[DFT-HSE06] beta-gallium(III) oxide (C2/m, no. 12), Ca–F defect pair (Ca(Ga)–F(O)), charge +1, spin 1/2, on the O site with 3 Ga at a mean 1.91 Å and the Ga site with 6 O at a mean 2.00 Å, about C1 symmetry: integrated spin density summed over all Ca sites = 0.00 electrons, integrated spin density summed over all F sites = 0.00 electrons, integrated spin density summed over all Ga sites = -0.01 electrons, integrated spin density summed over all O sites = 1.02 electrons
[r2SCAN+rVV10//rev-vdW-DF2] CH3CH2I adsorbed on Mo(110) precovered with 2.3 (EtCp) per nm², 1.75 nm² cell (remark: the same calculation in rev-vdW-DF2 missed its lab check on clean surfaces; the clean surface's cell may differ in width): change in adsorption energy relative to the clean surface (positive = weaker binding) = 0.65 eV
[HSE06 ΔSCF on r2SCAN geometries] amorphous form of InGaZnO₄, In atom (with a share of the trapped electrons; neighbours O at 2.15, 2.15, 2.22, 2.23 and 2.50 Å; nearest metal In at 2.98 Å; 2.0 Å from the defect) at an O vacancy with one H 4.1 Å away (charge -1; as H on metal; the missing O was bonded to 2 Ga and 1 Zn; the metals nearest to the vacant site are In at 2.0 Å, In at 2.1 Å, In at 2.4 Å, Ga at 2.8 Å and Ga at 3.5 Å) (remark: not checked against measurements; a learned potential made the glass; it may ionize in a larger cell; metals trap two of the electrons, and in HSE06 such forms are almost never as stable as charge +1; without the cell's charged background, about 0.2 eV higher per unit of positive charge): E_B(In 3d) − ⟨E_B(In 3d, defect-free film)⟩ = -0.50 eV
[DFT-PBEsol] pristine Ir(111), band of the symmetric C-H stretch of CH2 bonded to C and Ir (mixed with the antisymmetric C-H stretch of CH3 bonded to C; one mode per cell) at the reacting site before the step Et* + H* → C2H6 (earlier: C2H6 dissociates at a bond to H), 1.0 nm² cell (remark: such values missed their lab check in r2SCAN+rVV10): harmonic wavenumber = 2943 cm-1